Computed values

Task: estimate the r2SCAN+D3(BJ) result for K2ClBr [R-3m] (+1% biaxial strain in the (0001) plane, other dimensions held).
Answer: energy relative to the unstrained cell 0.593 meV/atom and mean in-plane stress, positive in tension 0.400 GPa

Q: What does PBE give for Mg8S7Se [P3m1] (-1% uniaxial strain along [1-100])?
A: The energy relative to the unstrained cell is 0.399 meV/atom and the uniaxial stress, positive in tension is -0.534 GPa.

Q: What does PBE give for TaPb$_2$ScO$_6$ [Amm2] (+1% biaxial strain in the (001) plane)?
A: The energy relative to the unstrained cell is 2.133 meV/atom and the mean in-plane stress, positive in tension is 2.365 GPa.

Q: What does CHGNet 0.3.0 (machine-learned potential) give for Hg$_2$ZnCdTe$_4$ [P$\bar{4}$2m] (+2% uniaxial strain along [001])?
A: The energy relative to the unstrained cell is 0.189 meV/atom and the uniaxial stress, positive in tension is 0.109 GPa.

Task: estimate the LDA result for PbMg [P4/mmm] (+3.6% biaxial strain in the (001) plane) (remark: doubtful).
Answer: energy relative to the unstrained cell 4.742 meV/atom

Q: What does PBE give for tetragonal barium dioxide [I4/mmm] (+0.8% biaxial strain in the (100) plane)?
A: The energy relative to the unstrained cell is 0.849 meV/atom and the mean in-plane stress, positive in tension is 0.954 GPa.

Q: What does r2SCAN give for W$_3$Nb$_2$C$_2$N$_3$ [P$\bar{6}$m2] (-2% biaxial strain in the (0001) plane) (remark: doubtful)?
A: The energy relative to the unstrained cell is 22.25 meV/atom.

Q: What does PET-MAD-S 1.6+D3(BJ) (machine-learned potential) give for Pb$_2$ZrTiO$_6$ (lead zirconate titanate 50/50) [P4mm] (-3% biaxial strain in the (100) plane)?
A: The energy relative to the unstrained cell is 17.86 meV/atom and the mean in-plane stress, positive in tension is -7.572 GPa.

Task: estimate the MACE-MPA-0 (machine-learned potential) result for a two-dimensional crystal of SnHfS$_2$Se$_2$ (+1.5% uniaxial strain in its plane, at right angles to a shortest lattice vector).
Answer: energy relative to the unstrained cell 1.441 meV/atom and uniaxial stress, positive in tension 0.735 N/m

Q: What does SevenNet-l3i5 (machine-learned potential) give for Os (osmium) [P6$_3$/mmc] (+2% biaxial strain in the (11-20) plane)?
A: The energy relative to the unstrained cell is 18.93 meV/atom and the mean in-plane stress, positive in tension is 10.52 GPa.

Q: What does PBEsol give for Zr$_2$HfO$_6$ [C2] (-2.4% uniaxial strain along [100])?
A: The energy relative to the unstrained cell is 1.752 meV/atom and the uniaxial stress, positive in tension is -0.857 GPa.

Task: estimate the PBE result for Ga$_3$InAs$_2$Sb$_2$ [Pm] (+3.38% shear strain between [001] and [010]).
Answer: energy relative to the unstrained cell 3.067 meV/atom and shear stress 1.015 GPa

Q: What does PBE give for ordered W$_{0.75}$Mo$_{0.25}$Si$_2$ [Cmmm] (+1% biaxial strain in the (100) plane, other dimensions held)?
A: The energy relative to the unstrained cell is 4.685 meV/atom and the mean in-plane stress, positive in tension is 5.475 GPa.

Task: estimate the PBE result for Al$_2$InN$_3$ [P6$_3$mc] (+2.25% shear strain between [1-100] and [0001]).
Answer: energy relative to the unstrained cell 1.407 meV/atom and shear stress 1.609 GPa

Task: estimate the PBEsol result for HfGeSi$_4$N$_8$ [Pm] (-1.2% biaxial strain in the (001) plane).
Answer: energy relative to the unstrained cell 3.705 meV/atom and mean in-plane stress, positive in tension -4.288 GPa

Q: What does SevenNet-l3i5 (machine-learned potential) give for PtAgCuAl [Pmmm] (-1.6% uniaxial strain along [010])?
A: The energy relative to the unstrained cell is 0.885 meV/atom and the uniaxial stress, positive in tension is -1.171 GPa.

Task: estimate the MACE-MPA-0 (machine-learned potential) result for BaSrHf2O6 [Cmmm] (-0.75% uniaxial strain along [100]).
Answer: energy relative to the unstrained cell 0.620 meV/atom and uniaxial stress, positive in tension -1.828 GPa

Q: What does PBEsol give for SnSi$_5$Ge$_6$ [P3m1] (-3% biaxial strain in the (0001) plane)?
A: The energy relative to the unstrained cell is 22.12 meV/atom and the mean in-plane stress, positive in tension is -5.387 GPa.

Task: estimate the PET-OMat-S+D3(BJ) (machine-learned potential) result for Ga$_4$Tl$_4$SSe$_7$ [Pm] (+2% biaxial strain in the (001) plane).
Answer: energy relative to the unstrained cell 5.134 meV/atom and mean in-plane stress, positive in tension 1.463 GPa

Task: estimate the SevenNet-0 (machine-learned potential) result for ordered Sn$_{0.75}$Ge$_{0.25}$ [C2/m] (+1.5% uniaxial strain along [100]) (remark: doubtful: it relaxed to a cell whose proportions differ from the given one's by over 8%).
Answer: energy relative to the unstrained cell 1.609 meV/atom and uniaxial stress, positive in tension 1.254 GPa

Q: What does PBE give for In$_4$Ag$_2$LiNaS$_8$ [C2] (+4.5% biaxial strain in the (001) plane, other dimensions held) (remark: doubtful: it includes the strain energy of another functional's geometry)?
A: The energy relative to the unstrained cell is 0.040 meV/atom.

Task: estimate the PBE+D3(BJ) result for VZrHfTe$_6$ [P3m1] (+4.5% uniaxial strain along [1-100], other dimensions held) (remark: doubtful).
Answer: energy relative to the unstrained cell 11.12 meV/atom

Q: What does LDA give for Ga2AlPAs2 [Imm2] (+1.2% uniaxial strain along [001])?
A: The energy relative to the unstrained cell is 0.809 meV/atom and the uniaxial stress, positive in tension is 1.020 GPa.

Task: estimate the PBEsol result for Ti$_2$ZrHfO$_8$ [C222] (+2.4% uniaxial strain along [001]).
Answer: energy relative to the unstrained cell 3.081 meV/atom and uniaxial stress, positive in tension 3.376 GPa